{"compound": "GaInSe2Te2Zn", "space_group": "C2", "method": "r2SCAN+rVV10", "shear modulus [GPa]": 20.7, "Young's modulus [GPa]": 52.6, "Poisson ratio": 0.27, "density [g/cm³]": 5.47, "hydrostatic bulk modulus [GPa]": 37.8, "universal anisotropy index": 1.0}
{"compound": "Zr5TiRh6", "space_group": "C2/m", "method": "DFT-r2SCAN", "shear modulus [GPa]": 59.2, "Young's modulus [GPa]": 160, "Poisson ratio": 0.35, "density [g/cm³]": 8.86, "hydrostatic bulk modulus [GPa]": 176, "universal anisotropy index": 0.62}